Calculated properties

| Crystal | Space group | Case | Functional | Remark | Result |
|---|---|---|---|---|---|
| rutile germanium(IV) oxide | - | mercury dopant on a germanium site (HgGe), net spin 1 μB at charge -1 and 0 μB at charge -2 | DFT (r2SCAN) | this method missed its lab check | charge-state transition level (2−/−) referenced to the VBM 1.76 eV; charge-state transition level (2−/−) under the CBM 0.74 eV |
| MgSe4Zn3 | P-43m | tantalum interstitial (Ta_i), an ordered alloy, in the growth that favours it most, with chemical potentials relative to the elements of -0.06 eV for Ta | r2SCAN with HSE06 band edges | a lower state may be missing; an unsure finite-size correction; not checked against measurements | energy of formation for net charge +5 with the electron chemical potential at the VBM 0.28 eV; energy of formation for net charge +4 with the electron chemical potential at the VBM 0.28 eV; energy of formation for net charge +3 with the electron chemical potential at the VBM 0.33 eV |
| amorphous In2O3 | - | In atom (bonded to 6 O; to 5 O without the defect; 2.52 Å from the defect) at interstitial H (charge -1; as a hydroxyl; nearest metals In at 2.5 Å, In at 2.7 Å, In at 2.9 Å, In at 2.9 Å and In at 3.1 Å) | HSE06 on r2SCAN geometries | such values missed their lab check, which had only other elements; a learned potential made the glass; the structure isn't a minimum in HSE06; it may ionize in a larger cell; metals trap two of the electrons, and in HSE06 such forms are almost never as stable as charge +1 | quadrupole coupling constant C_Q of ¹¹⁵In -143 MHz |
| Mo(110) with no preadsorbed species | - | band of the Ti-Cl stretch of Cl bonded to Mo and Ti (one mode per cell) at the reacting site before the step TiCl3* → TiCl2* + Cl* (earlier: TiCl4 dissociates at its bond to Cl), 1.1 nm² cell | DFT (PBEsol) | such values missed their lab check in r2SCAN+rVV10 | harmonic vibrational frequency 357 1/cm |
| amorphous HfO2 with a surface fluorine density of 6.7 nm⁻² | - | C atom (bonded to 2 H, C and Zn, and to Hf of the surface) of intact adsorbed ZnEt2, coverage 0.84 per nm² | HSE06 ΔSCF on r2SCAN+rVV10 geometries | not checked against measurements; one small patch, and a learned potential made the glass; the surface is metastable, as it has a lower form; a bond of the surface opens | C 1s core-level shift vs. C bonded to 2 H, C and Zn in gas-phase ZnEt2 0.09 eV |
| amorphous In-Zn oxide (In:Zn = 5:1) | - | O atom (neighbours In at 2.09 Å (which has 5 O), In at 2.09 Å (6 O), In at 2.11 Å (6 O)), defect-free, quenched sample 6, 1 eV broadening, energy scale calibrated to ZnO's measured peak | LAK with a full core hole on r2SCAN geometries | not checked against measurements; a learned potential made the glass | O K-edge XANES peak height (absolute cross section, peak 1 of 3) 0.86 Mb; O K-edge XANES peak height (absolute cross section, 2nd of 3 peaks) 0.83 Mb; O K-edge absorption cross section at the 3rd of 3 peaks 0.45 Mb |
| amorphous indium gallium oxide with an atomic In:Ga ratio of 1:2 | - | In atom (neighbours O at 2.03, 2.19, 2.32, 2.34 and 2.37 Å; nearest metal Ga at 3.19 Å; 1.83 Å from the defect) at an O vacancy (charge +1; the missing O was bonded to 1 In and 2 Ga; nearest metals Ga at 1.6 Å, In at 1.8 Å, Ga at 2.6 Å, Ga at 3.3 Å and In at 3.4 Å) | DFT (r2SCAN) | a learned potential made the glass; this form is never the stable one in HSE06 | s-like net spin within the atom's PAW radius 0.039 electrons; p spin population ρp inside the atom's PAW sphere 0.046 electrons; d spin density integrated over the atom's PAW sphere 0.011 electrons |
| α-cristobalite SiO2(101) with 4.9 single silanols per nm² | - | band of the O-H stretch of OH bonded to Si (one mode per cell) at the reacting site before the step Zr-O-H* + HfCl4 → Zr-O-HfCl3* + HCl (earlier: ZrCl4 binds at O-H and loses Cl as HCl, then H2O replaces the grafted group's Cl with OH, releasing HCl (three times)), 1.6 nm² cell | r2SCAN+rVV10 | not checked against measurements | per-cell infrared absorption intensity for light polarized normal to the surface 6.9 km/mol |
| amorphous gallium zinc oxide with an atomic Ga:Zn ratio of 1:1 | - | Zn atom (neighbours O at 1.95, 1.98, 1.98 and 2.13 Å; nearest metal Zn at 2.66 Å; 4.02 Å from the defect) at an O vacancy holding one H (charge 0; as H on metal; the missing O was bonded to 1 Ga and 3 Zn; nearest metals Zn at 1.9 Å, Zn at 2.1 Å, Ga at 2.1 Å, Zn at 3.0 Å and Ga at 3.3 Å) | LAK on r2SCAN geometries | a learned potential made the glass; the structure isn't a minimum in HSE06; it may ionize in a larger cell; this form is never the stable one in HSE06 | s-like net spin within the atom's PAW radius 0.016 electrons; p spin population ρp inside the atom's PAW sphere 0.009 electrons; d spin density integrated over the atom's PAW sphere 0.007 electrons |
| reaction Ge(GeH3)(OH)2-GeH3 + OH⁻ (Ge-Ge cleavage, aqueous, Ge cluster model) | - | 6 further explicit waters, etchant at 1 mol/L, associative path | r2SCAN-D4/SMD//B3LYP-D4 | this method missed its lab check | free energy of the product complex with respect to the isolated reactants at 25 °C -17.4 kJ/mol |
| amorphous In-Ga oxide (In:Ga = 1:5) | - | Ga atom (bonded to 5 O; 2.87 Å from the defect) at interstitial H (charge +1; as a hydroxyl; nearest metals Ga at 2.4 Å, In at 2.6 Å, Ga at 2.7 Å, Ga at 2.9 Å and Ga at 3.0 Å) | HSE06 on r2SCAN geometries | such values missed their lab check; a learned potential made the glass | NQCC C_Q for Ga-71 17.5 MHz |
| CH3CH2OH* dissociation to CH3CH2O* + H* on Cl/Ru(0001) with 5.9 Cl atoms/nm² | - | 1.02 nm² cell | rev-vdW-DF2 | this method missed its lab check on clean surfaces' barriers; any barrier to entering the layer is left out | transition-state energy referenced to the vapour-phase reactant -0.04 eV |
| interstitial Fe near the interface of Si4O5N2 on Si(001) | - | 0.2 Å into the Si from interface 2, bonded to 1 N + 4 Si at charge +2, bonded to 1 N + 5 Si at charge -1, Fermi level at the VBM of Si, against bcc Fe | DFT (r2SCAN) | one site in one model; not checked against measurements | formation energy (q = +1) 1.95 eV; formation energy (q = 0) 2.57 eV |
| the gas-phase dissociative ionization e⁻ + In(OH)(Me-amd)2 → In(OH)(Me-amd)⁺ + Me-amd + 2 e⁻ | - | Me-amd: N,N'-dimethylacetamidinato | PBE0-D3(BJ)//ωB97X-D3(BJ) | not checked against measurements | minimum energy thermochemically required for the reaction at 0 K 9.26 eV |
| gaseous NiH(iPr-amd)⁻ | - | anion of: (N,N'-diisopropylacetamidinato)hydridonickel | ωB97M-V//ωB97X-D3(BJ) | - | spin multiplicity of the ground state 2 |
| SiN:H (Si-rich, amorphous, H content 13 at.%, model Si52N56H16) | - | reaction Si-Si + HCl → Si-Cl + H-Si of one molecule with one Si-Si bond, at one 2.28 Å bond picked as typical, with the attacked Si bonded to 2 N and 2 Si, and the leaving Si to 2 N and 2 Si at angles of 86°, 102° and 119° to the bond, in the product | r2SCAN+rVV10 | the glass is a bond-switching model; other bonds change too; the attacked bond doesn't fully break | r(Si_attacked···Si_leaving) 2.23 Å; Si···Cl separation of the attacked centre and the guest molecule's Cl 2.25 Å; separation between the incoming molecule's Cl and the transferred H 4.55 Å; Si···H distance (leaving atom to transferred atom) 1.58 Å |
| reaction AlH3(N(CH3)3)* → AlH3* + N(CH3)3* on Al-terminated RuAl(100) precovered with 2.5 acac per nm² | - | 1.61 nm² cell, acac: acetylacetonate | optB88-vdW//rev-vdW-DF2 | the same calculation in rev-vdW-DF2 missed its lab check on clean surfaces' barriers; the barrier may be too high, as the path starts above the reactants' lowest state; the clean surface's cell may differ in width | change in transition-state energy from the clean surface, with both energies relative to the gas 0.44 eV |
| Zr–O bond rupture upon OH⁻ attack on the Zr-silicate model compound ZrF3-OSi(OH)3 in aqueous media | - | 3 further explicit waters, etchant at 1 mol/L, hydrolysis | LC-ωPBE-D3(BJ)/SMD//B3LYP-D4 | this method missed its lab check; the change with temperature is unreliable; the metal has fewer neighbors than in many solids, so may react far more easily than its film; the metal may hold too few waters; ωB97M-V's barriers on metals are below measured ones; forms with a further bridge, which can be much lower, were left out | decadic logarithm of the Eyring–Polanyi rate per bond in s⁻¹ at 80 °C with etchant at 1 mol dm⁻³ 6.3 |
| rhombohedral yttrium oxide fluoride | R-3m | palladium dopant on an yttrium site (PdY) | hybrid DFT (HSE06) | - | spectral width of the emission at T = 300 K (h⁺ capture, initial q = -2) 0.81 eV |
| Al2O3/In-terminated InP(001) | - | In atom (bonded to 2 O at 2.09 to 2.25 Å and 2 P at 2.52 to 2.60 Å; 0.0 Å from the defect's centre; 0.6 Å into the InP from the interface) at an In dangling bond (backed by two P and one O) (charge +1; 0.6 Å into the InP from the interface) in a stack | PBEsol ΔSCF on HSE06 geometries | atoms' shifts narrowly missed their lab check; one small model of the interface; the defect has rebonded away from its first site | In 3d XPS peak shift towards higher binding energy from the mean peak position inside defect-free InP 0.53 eV; initial-state In 3d CLS vs. the mean line of the defect-free InP interior 0.23 eV; final-state shift ΔE_fin(In 3d) relative to the defect-free InP interior mean 0.30 eV |
| SiCl4* → SiCl3* + Cl* reaction on dmap-precovered (1.9 dmap/nm²) NiSi(111) with Ni/Si termination | - | 1.54 nm² cell, dmap: 1-dimethylamino-2-propoxide | r2SCAN+rVV10//rev-vdW-DF2 | the same calculation in rev-vdW-DF2 missed its lab check on clean surfaces' barriers; the layer has a lower arrangement that the search missed; DFT didn't follow the whole path | activation energy (Ea) relative to the adsorbed reactant state 0.28 eV; transition-state energy referenced to the vapour-phase reactant -0.18 eV |
| amorphous gallium zinc oxide with an atomic Ga:Zn ratio of 2:1 | - | O atom (bonded to 3 Ga; 2.78 Å from the defect) at an O vacancy with one H 2.8 Å away (charge -1; as H on metal; the missing O was bonded to 2 Ga and 1 Zn; the metals nearest to the vacant site are Ga at 1.5 Å, Ga at 1.5 Å, Zn at 2.6 Å, Ga at 3.5 Å and Zn at 3.5 Å) | LAK on r2SCAN geometries | such values missed their lab check; a learned potential made the glass; metals trap two of the electrons; the sign means little, as η is near 1 | C_Q (e²qQ/h) of ¹⁷O -4.74 MHz |
| gaseous Zr(vinyl)(NMe2)3 | - | name: tris(dimethylamido)(vinyl)zirconium | G0W0@ωB97X-D3(BJ)//ωB97X-D3(BJ) | not checked against measurements | EB of occupied level 13 (numbered from the HOMO, degenerate levels grouped) 17.7 eV; EB of occupied level 14 (numbered from the HOMO, degenerate levels grouped) 19.7 eV; EB of occupied level 15 (numbered from the HOMO, degenerate levels grouped) 22.8 eV; EB of occupied level 16 (numbered from the HOMO, degenerate levels grouped) 26.9 eV; EB of occupied level 17 (numbered from the HOMO, degenerate levels grouped) 35.6 eV |
| amorphous indium zinc oxide with an atomic In:Zn ratio of 1:3 | - | In atom (bonded to 5 O; 3.31 Å from the defect) at an O vacancy holding one H (charge +1; as H on metal; the missing O was bonded to 1 In and 3 Zn; nearest metals In at 1.8 Å, Zn at 2.1 Å, Zn at 2.2 Å, Zn at 2.2 Å and In at 3.3 Å) | DFT (r2SCAN) | not checked against measurements; a learned potential made the glass; without the cell's charged background, about 0.2 eV higher per unit of positive charge; with the core hole its sign may differ | initial-state chemical shift of the In 1s binding energy from its mean in the defect-free film 0.26 eV; In 1s binding energy shift in the initial-state approximation, relative to the same atom without the defect 0.11 eV |
| an extra Mg atom in amorphous silicon oxycarbide with 9% C and no H | - | Fermi level at mid-gap | PBEsol on r2SCAN geometries | not checked against measurements; the glass is a bond-switching model; no lower charge was tried | equilibrium charge state 0.00 e |
| monoclinic zirconium(IV) oxide | - | Ag_i migration, path: the lowest for long-range travel, charge +2 | DFT (PBEsol) | a rival form or path lies close; the supercell may bias an open shell's anisotropy; not checked against measurements | strain derivative of the migration barrier for biaxial strain in the (001) plane (tensile positive) -55 meV/%; slope of the hopping barrier versus tensile strain for uniaxial loading along [100] -39 meV/% |
| isolated In_ad on H:Si(100)-(2×1) (one Si–H bond per dimer atom) | - | - | HSE06//r2SCAN+rVV10 | the same calculation in r2SCAN+rVV10 missed its lab check on barriers; may depend on the cell and k-mesh | adatom migration barrier for hopping in the most favourable direction 0.241 eV; adatom migration barrier for hopping in the second most favorable direction 0.268 eV |
| clean Si(001)-2x1 | - | reaction BH3(g) → BH2* + H* (dissociative adsorption; BH2 goes to the Ge atom and H to the Si atom) at neighbouring atoms of two dimers in one row (bare Si and bare Ge), 2.36 nm² cell | rev-vdW-DF2//r2SCAN+rVV10 | r2SCAN+rVV10 missed its lab check on barriers; a higher saddle may lie on the way; the saddle covers only a later part of the step; the saddle covers only part of the step | reverse barrier 0.32 eV |
| amorphous indium gallium oxide with an atomic In:Ga ratio of 1:1 | - | Ga atom (bonded to 4 O; 3.97 Å from the defect) at an O vacancy (charge +2; the missing O was bonded to 2 In and 1 Ga; nearest metals In at 1.9 Å, In at 2.3 Å, Ga at 2.6 Å, Ga at 3.1 Å and In at 3.2 Å) | DFT (r2SCAN) | not checked against measurements; a learned potential made the glass; without the cell's charged background, about 0.2 eV higher per unit of positive charge; with the core hole its sign may differ | initial-state chemical shift of the Ga 1s binding energy from its mean in the defect-free film 0.02 eV; Ga 1s binding energy shift in the initial-state approximation, relative to the same atom without the defect 0.04 eV |
| α-In2Se3-type monolayer of AlGaTe3 (Te-Al-Te-Ga-Te from the bottom) | - | relaxed from a polar start, fourfold metal below and sixfold above | HSE06 on r2SCAN+rVV10 geometries | not checked against measurements; the polar form is unstable; another form is lower than the polar one | calculated E_gap 0.71 eV |
| an O vacancy in amorphous In-La oxide (In:La = 5:1) | - | 9 sampled sites that can trap electrons, Fermi level at the conduction band minimum | HSE06 (relaxed in HSE06) | a learned potential made the glass; not checked against measurements | percentage of sites with q = +2 as the lowest-energy charge state 89 %; percentage of sites with q = 0 as the lowest-energy charge state 11 % |
| O-O-bond-conserving cleavage of the Si-N bond of Si(NH2)3-N(SiH3)2 by H2O2 in water (cluster model of silicon nitride) | - | 3 further explicit waters, etchant at 1 mol/L, associative path | ωB97M-V/C-PCM//B3LYP-D4 | this method missed its lab check | ΔG(INT3, adduct) vs. separated reactants at 25 °C -5.4 kJ/mol; free energy of the product complex with respect to the isolated reactants at 25 °C -10.6 kJ/mol |